DFT results

Cs2InBiF6 (Fm-3m) by PBE0 → theoretical smallest direct gap 2.938 eV
TiHgO3 (R-3c), ε_[1-100] = +2%, uniaxial by DFT (PBE) → theoretical smallest direct gap 1.402 eV
NbTaLiNaO6 (C2), (100) plane strained biaxially by -1% by HSE06@PBE → theoretical smallest direct gap 5.942 eV
SnSi5Ge6 (Pmm2), -1.5% uniaxial strain along [100] by HSE06 hybrid DFT (remark: doubtful: the step to a band edge, which was taken from another method's bands, may not hold here) → theoretical smallest direct gap 0.747 eV